Simulation summary

Mo₂SSe₂Te, Cl-for-S substitution in a sheet, 1 in every 6 substituted
functional: DFT-HSE06
remark: doubtful: it includes the strain energy of another functional's geometry
ΔE_sub: 1.6 eV

Y₂Ru₃CoSi₄ (No. 115), Fe-for-Co substitution, 1 in every 4 substituted
functional: BEEF-vdW
D(E) averaged from about 0.4 eV below to about 0.4 eV above E_F: 0.542 states/eV per atom